Computed values

Within HSE06 on r2SCAN geometries, an O atom (bonded to 1 In and 2 Ga; 2.76 Å from the defect) at an O vacancy holding one H (charge -1; as H on metal; the missing O was bonded to 1 In, 1 Ga and 1 Zn; nearest metals Ga at 1.7 Å, Zn at 1.9 Å, Zn at 2.9 Å, In at 3.2 Å and In at 3.6 Å) in low-density a-InGaZnO<sub>4</sub> (ρ = 5.24 g/cm³) (remark: such values missed their lab check; a learned potential made the glass; it may ionize in a larger cell; metals trap two of the electrons, and in HSE06 such forms are almost never as stable as charge +1) is found to have a quadrupole coupling C_Q of ¹⁷O of 5.50 MHz.